{"formula": "c-boron nitride", "case": "C_N-Va_N associate", "xc": "PBE0", "remark": "C_N–v_N can rearrange into a lower defect; v_N can rearrange into a lower defect", "binding energy (C_N (q = 0) + Va_N (q = +2) -> (C_N–Va_N) (q = +2), isolated defects minus complex) [eV]": 1.90, "binding energy (C_N (q = 0) + Va_N (q = +1) -> (C_N–Va_N) (q = +1), isolated defects minus complex) [eV]": 1.37, "binding energy (C_N (q = -1) + Va_N (q = +1) -> (C_N–Va_N) (q = 0), isolated defects minus complex) [eV]": 0.95, "binding energy (C_N (q = -1) + Va_N (q = 0) -> (C_N–Va_N) (q = -1), isolated defects minus complex) [eV]": 0.30, "binding energy (C_N (q = -1) + Va_N (q = -1) -> (C_N–Va_N) (q = -2), isolated defects minus complex) [eV]": -0.30}
{"formula": "tetragonal Ga2 Se2 Te1", "sg": "I41md", "case": "Te_Se defect, at the chemical potential limit most favorable to the defect", "xc": "r2SCAN+rVV10 with HSE06 band edges", "E_f(q = +2, E_F = E_VBM) [eV]": 0.89, "E_f(q = +1, E_F = E_VBM) [eV]": 0.34, "E_f(q = 0, E_F = E_VBM) [eV]": 0.14, "E_f(q = -1, E_F = E_VBM) [eV]": 2.75, "E_f(q = -2, E_F = E_VBM) [eV]": 4.74}
{"formula": "triclinic Ga1 Se2", "sg": "P1", "case": "Va_Se defect, at (0.5, 0.89, 0.24), Wyckoff 1a", "xc": "r2SCAN+rVV10 with HSE06 band edges", "remark": "From another starting structure this defect rearranged the whole cell, so a lower form exists, its energies are upper limits, and its levels may be wrong", "charge-state transition level (1-/0) referenced to the VBM [eV]": 1.02, "charge-state transition level (1-/0) under the CBM [eV]": 0.58, "charge-state transition level (2-/1-) referenced to the VBM [eV]": 1.54, "charge-state transition level (2-/1-) under the CBM [eV]": 0.06}
{"formula": "triclinic Nb3 O24 Sc11", "sg": "P1", "case": "Va_O defect, Wyckoff 1a (0.31, 0.76, 0.12), at the chemical potential limit that most favors the defect", "xc": "r2SCAN with HSE06 band edges", "remark": "further charges may be stable", "E_f(q = +2, E_F = E_VBM) [eV]": -5.45, "E_f(q = +1, E_F = E_VBM) [eV]": -1.94, "E_f(q = 0, E_F = E_VBM) [eV]": 2.09}
{"formula": "monoclinic Cd1 Cu2 Se3 Si1 Te1", "sg": "Cm", "xc": "r2SCAN with HSE06 band edges", "p-type Fermi-level pinning energy relative to the valence band maximum [eV]": 0.03, "n-type pinning energy below the conduction band minimum [eV]": 0.61}
{"formula": "monoclinic C6H2Cl3OTl", "sg": "C2/c", "case": "(001) surface, outermost layer H, subsurface Cl, from the bulk band edges", "xc": "r2SCAN+rVV10", "E_vac − E_VBM [eV]": 5.18}
{"formula": "hexagonal Ag1 Cu1 Ga2 O4", "sg": "P-6m2", "case": "Cu_Ag defect, at the chemical potential limit most favorable to the defect", "xc": "r2SCAN with HSE06 band edges", "E_f(q = 0, E_F = E_VBM) [eV]": -0.07}
{"formula": "tetragonal barium magnesium disilicate (Ba2MgSi2O7)", "sg": "P-421m", "case": "Va_Ba defect", "xc": "r2SCAN with HSE06 band edges", "remark": "further charges may be stable", "charge-state transition level (2-/1-) referenced to the VBM [eV]": 2.41, "charge-state transition level (2-/1-) under the CBM [eV]": 3.86}
{"formula": "Ag4TeS5", "sg": "I4/m", "case": "(110) surface, ending in Ag over S, S, Ag and TeS", "xc": "r²SCAN", "isotropic part of the surface stress tensor (positive for tension) [N/m]": 0.9}
{"formula": "orthorhombic Au2 Ca1", "sg": "Imma", "case": "(101) surface, outermost layer Ca, subsurface 2 Au", "xc": "r²SCAN", "isotropic part of the surface stress tensor (positive for tension) [N/m]": 0.5}
{"formula": "GaxIn1−xSb (x = 0.756)", "sg": "F-43m", "case": "randomly mixed alloy", "xc": "r2SCAN+rVV10", "volume per atom [Å3/atom]": 29.9}
{"formula": "orthorhombic Bi1 S3 Sb1", "sg": "Pnma", "case": "Va_Bi defect", "xc": "r2SCAN+rVV10 with HSE06 band edges", "zero-phonon line for electron capture in charge state +3 [eV]": 1.24, "Franck–Condon relaxation energy on electron trapping by the +3 charge state [eV]": 1.34}
{"formula": "Sr2Mn(PO4)(P2O7)", "sg": "P21/c", "case": "(011) surface, ending in SrO4 over O, from the bulk band edges", "xc": "r2SCAN+U", "E_vac − E_VBM [eV]": 6.80}
{"formula": "triclinic Cd(H2PO3)2·H2O", "sg": "P-1", "case": "(010) surface, outermost layer H, subsurface O", "xc": "r2SCAN+rVV10", "E_SS − E_V (filled surface states) [eV]": 0.16, "isotropic part of the surface stress tensor (positive for tension) [N/m]": 0.4}
{"formula": "Pb0.867Zn0.133Se", "sg": "Fm-3m", "case": "random alloy", "xc": "r2SCAN+rVV10", "average Pb–Se nearest-neighbor distance [Å]": 3.08, "average Zn–Se nearest-neighbor distance [Å]": 2.92}
{"formula": "tetragonal Co4 Si1", "sg": "I4/m", "case": "(110) surface, outermost layer Co, subsurface Co and Co and, on the other side, outermost layer Si, subsurface Co", "xc": "r²SCAN", "average surface energy [J m-2]": 2.28, "mean tensile surface stress averaged over in-plane directions [N/m]": 2.4}
{"formula": "monoclinic H1 Li1 O3 P1 Tl1", "sg": "C2", "case": "F_O defect, 4c site (0.14, 0.19, 0.27), in equilibrium with the host's decomposition products", "xc": "r2SCAN+rVV10 with HSE06 band edges", "defect formation energy E^f for a mid-gap Fermi level [eV]": 0.74}
{"formula": "monoclinic gallium(III) oxide", "case": "Hf_Ga-O_i associate", "xc": "r²SCAN", "binding energy (Hf_Ga (q = +1) + O_i (q = +1) -> (Hf_Ga–O_i) (q = +2), isolated defects minus complex) [eV]": -0.13, "binding energy (Hf_Ga (q = +1) + O_i (q = 0) -> (Hf_Ga–O_i) (q = +1), isolated defects minus complex) [eV]": 0.49, "binding energy (Hf_Ga (q = +1) + O_i (q = -2) -> (Hf_Ga–O_i) (q = -1), isolated defects minus complex) [eV]": 2.10}
{"formula": "YRuGa3", "sg": "Pm-3m", "case": "(110) surface, ending in YRuGa5 over 2 Ga", "xc": "r²SCAN", "WF [eV]": 4.51}
{"formula": "CuPt-ordered Ga2AsP", "sg": "R3m", "case": "Ga vacancy, site 3a at 0 0 0, in the growth that favours it most", "xc": "r2SCAN with HSE06 band edges", "remark": "further charges may be stable", "defect formation energy E^f for a mid-gap Fermi level [eV]": 2.26}
{"formula": "MgTe1−xSex (x = 0.104)", "sg": "P63mc", "case": "randomly mixed alloy", "xc": "r2SCAN+rVV10", "ΔE_mix [meV/atom]": 5.6, "regular solution parameter Ω [eV per shared site]": 0.121, "crystal density [g cm⁻³]": 3.74, "unit-cell volume increase over the Vegard value [%]": -0.1}
{"formula": "Sr2Sc2(B2O5)(BO3)2", "sg": "P-1", "case": "Zr on Sc's site, in the growth that favours it most", "xc": "r2SCAN with HSE06 band edges", "remark": "further charges may be stable", "E_f(q = +1, E_F = E_VBM) [eV]": -3.40}
{"formula": "monoclinic As1 Ge2 P3 Zn2", "sg": "C2", "case": "Va_Ge defect", "xc": "r2SCAN with HSE06 band edges", "remark": "further charges may be stable", "luminescence band width at 300 K for capture of a hole by the defect with charge -2 [eV]": 0.32}
{"formula": "hexagonal Ca1 La4 O13 Si3", "sg": "P63", "case": "(10-10) surface, outermost layer O, subsurface O and SiO", "xc": "r²SCAN", "surface energy γ [J m-2]": 1.60}
{"formula": "4H-SrMnO3", "sg": "P63/mmc", "xc": "r2SCAN+U", "ΔE_f [eV atom⁻¹]": -2.55}
{"formula": "CuMg2AlSe4", "sg": "I-42m", "case": "(001) surface, ending in half a plane of Mg over 2 Se", "xc": "r²SCAN", "surface energy γ [J m-2]": 0.76}
{"formula": "tetragonal gallium monoxide (GaO)", "sg": "P41212", "case": "Va_Ga (q = 0) defect, μ_Ga at the Ga-rich limit", "xc": "r²SCAN", "formation energy of the unrelaxed defect [eV]": 7.65, "ΔM_tot [μ_B]": 1}
{"formula": "monoclinic ordered Mg0.75Zn0.25O", "sg": "Cm", "case": "N_O defect, at (0.3, 0, 0.3), Wyckoff 2a", "xc": "HSE", "charge-state transition level (1+/2+) referenced to the VBM [eV]": 0.64, "charge-state transition level (1+/2+) under the CBM [eV]": 3.68, "charge-state transition level (0/1+) referenced to the VBM [eV]": 0.73, "charge-state transition level (0/1+) under the CBM [eV]": 3.60, "charge-state transition level (1-/0) referenced to the VBM [eV]": 2.44, "charge-state transition level (1-/0) under the CBM [eV]": 1.88}
{"formula": "trigonal N2 Se1 U2", "sg": "P-3m1", "case": "(10-10) surface, outermost layer a half-occupied layer of UN, subsurface a half-occupied layer of UN and Se", "xc": "r²SCAN", "surface energy γ [J m-2]": 1.19}
{"formula": "wurtzite-stannite copper cadmium germanium sulfide", "sg": "Pmn21", "case": "Va_Ge defect", "xc": "r2SCAN with HSE06 band edges", "charge-state transition level (1+/2+) referenced to the VBM [eV]": 0.23, "charge-state transition level (1+/2+) under the CBM [eV]": 1.45, "charge-state transition level (2-/1-) referenced to the VBM [eV]": 1.24, "charge-state transition level (2-/1-) under the CBM [eV]": 0.43}
{"formula": "Ba6As2PN", "sg": "P21/c", "case": "(011) surface, ending in half a plane of Ba over BaAs and, on the other side, ending in half a plane of Ba over Ba", "xc": "r2SCAN+rVV10", "average surface energy [J m-2]": 0.72, "mean tensile surface stress averaged over in-plane directions [N/m]": 0.5}
{"formula": "orthorhombic ordered Sb2Se1.5S1.5", "sg": "Pmc21", "case": "Ni_Sb defect, 2b lattice site, (x, y, z) = (0.5, 0.42, 0.94), growth limit where this defect forms most easily", "xc": "r2SCAN+rVV10 with HSE06 band edges", "defect formation energy E^f for a mid-gap Fermi level [eV]": 1.04}